r²SCAN predicts that La3Cu2Zn (P4/mmm, tetragonal) has a mean Bader basin volume (La) of 24.6 Å³, a mean Bader basin volume (Cu) of 24.9 Å³ and a mean Bader basin volume (Zn) of 26.3 Å³. r²SCAN predicts that CuAlF6 (R-3, rhombohedral) has a calculated least direct gap slope with log volume of -2.06 eV, a log moment slope with log volume of -0.01 and a hydrostatic bulk modulus of 51.2 GPa. r2SCAN+rVV10 predicts that CsHfHTe2 (P21/m) has a mean Bader basin volume (Cs) of 37.5 Å³, a mean Bader basin volume (Hf) of 14.8 Å³, a mean Bader basin volume (H) of 11.2 Å³ and a mean Bader basin volume (Te) of 46.9 Å³. HSE predicts that Fr2YInI6 (Fm-3m, cubic) has a calculated band gap of 3.0 eV.